DFT results

Within HSE, Ir at an interstitial site (Ir_i) in β-silicon nitride (charge 0, spin 1/2, about C1 symmetry, nucleus: N with 3 Si at 1.73 to 1.74 Å, 3.18 Å from the atom with the most spin) is found to have a principal component of A(¹⁴N) with the smallest absolute value of 1.27 MHz, a ¹⁴N A-tensor eigenvalue of intermediate magnitude of 1.31 MHz, a largest-magnitude principal value of the ¹⁴N hyperfine tensor of 3.11 MHz and a core spin-polarisation contribution to the ¹⁴N Fermi contact term of -0.43 MHz.
A Cd dopant on a Ga site adjacent to a F dopant on a N site (Cd_Ga–F_N) in wurtzite gallium(III) nitride (charge 0, spin 1/2, about C1 symmetry, nucleus: N with 4 Ga at 1.93 to 1.95 Å, 1.94 Å from the atom with the most spin, the lower in isotropic coupling's size of 2 such) was studied in HSE (remark: this charge is never the stable one), where its principal component of A(¹⁴N) with the smallest absolute value equals 27.4 MHz, its ¹⁴N A-tensor eigenvalue of intermediate magnitude equals 27.6 MHz, its largest-magnitude principal value of the ¹⁴N hyperfine tensor equals 36.6 MHz and its core spin-polarisation contribution to the ¹⁴N Fermi contact term equals -2.50 MHz.
Within HSE, a N dopant on an O site adjacent to a N dopant on an O site (N_O–N_O) in HZO [Pc] (polar orthorhombic phase, Hf and Zr in alternate (001) planes, charge -1, spin 1/2, on the O site with 2 Hf and 1 Zr at a mean 2.11 Å and the O site with 2 Hf and 2 Zr at a mean 2.19 Å, about C1 symmetry, nucleus: N with 2 Hf at 2.10 to 2.17 Å and 1 Zr at 2.21 Å, part of the defect and with the most spin) (remark: this charge is never the stable one) is found to have a principal component of A(¹⁴N) with the smallest absolute value of -16.6 MHz, a ¹⁴N A-tensor eigenvalue of intermediate magnitude of -17.4 MHz, a largest-magnitude principal value of the ¹⁴N hyperfine tensor of 91.4 MHz and a core spin-polarisation contribution to the ¹⁴N Fermi contact term of -36.7 MHz.
Within HSE, an Y dopant on an Al site adjacent to a N vacancy (Y_Al–V_N) in wurtzite aluminum nitride [P6_3mc] (charge 0, spin 1/2, about Cs symmetry, nucleus: N with 3 Al at 1.86 to 1.87 Å and 1 Y at 2.26 Å, 2.26 Å from the atom with the most spin) is found to have a principal component of A(¹⁴N) with the smallest absolute value of -1.21 MHz, a ¹⁴N A-tensor eigenvalue of intermediate magnitude of 1.39 MHz, a largest-magnitude principal value of the ¹⁴N hyperfine tensor of -1.39 MHz and a core spin-polarisation contribution to the ¹⁴N Fermi contact term of -0.46 MHz.
An Al dopant on a B site adjacent to a Be dopant on a B site (Al_B–Be_B) in h-boron nitride [P6_3/mmc] (at the measured lattice, charge +1, spin 1, about C1 symmetry, nucleus: N with 2 B at 1.42 to 1.44 Å and 1 Al at 1.78 Å, 2.83 Å from the atom with the most spin) was studied in HSE, where its principal component of A(¹⁴N) with the smallest absolute value equals -1.69 MHz, its ¹⁴N A-tensor eigenvalue of intermediate magnitude equals -2.02 MHz, its largest-magnitude principal value of the ¹⁴N hyperfine tensor equals 14.0 MHz and its core spin-polarisation contribution to the ¹⁴N Fermi contact term equals -5.34 MHz.
Within HSE, a B dopant on a Si site adjacent to a P dopant on a Si site (B_Si–P_Si) in sinoite (disilicon dinitride oxide) (charge +1, spin 1/2, about C1 symmetry, nucleus: N with 3 Si at 1.70 to 1.75 Å, 2.74 Å from the atom with the most spin) (remark: not fully relaxed) is found to have a principal component of A(¹⁴N) with the smallest absolute value of 2.08 MHz, a ¹⁴N A-tensor eigenvalue of intermediate magnitude of 2.20 MHz, a largest-magnitude principal value of the ¹⁴N hyperfine tensor of 9.39 MHz and a core spin-polarisation contribution to the ¹⁴N Fermi contact term of -2.25 MHz.